Calculated properties

Crystal, System, Functional, Remark, "IS energy referenced to the separated reactants, neutral site and gas-phase NH3 [eV]", "TS energy referenced to the separated reactants, neutral site and gas-phase NH3 [eV]", E_FS relative to neutral site + NH3(g) [eV]
near-interface regular Si-Si bond in SiO2 on Si(001), "0.2 Å into the amorphous SiO2 from interface 2, total charge 0, reaction: Si-Si + NH3 → Si-NH2 + H-Si", r2SCAN, one path at one site in one model; the bonds that change differ from those named; not checked against measurements, -0.19, 2.74, 1.92
"near-interfacial regular Si-O bond in model 2 of the amorphous SiO2/InGaZnO4 stack, both layers being amorphous", "2.1 Å into the amorphous SiO2 from interface 1, total charge 0, reaction: Si-O + NH3 → Si-NH2 + H-O", HISS, one path at one site in one model; may include a change elsewhere in the stack; not checked against measurements, 0.15, 2.12, 0.83
a regular In-O bond near the interface of amorphous Al2O3 on amorphous InGaZnO4, "3.3 Å into the amorphous InGaZnO4 from interface 2, total charge 0, reaction: In-O + NH3 → In-NH2 + H-O", r2SCAN, one path at one site in one model; not checked against measurements, 0.13, 1.11, 0.62
near-interface regular Si-Si bond in Si4O5N2 on Si(001), "1.0 Å into the Si from interface 1, total charge 0, reaction: Si-Si + NH3 → Si-NH2 + H-Si", r2SCAN, one path at one site in one model; not checked against measurements, -0.24, 2.12, 0.47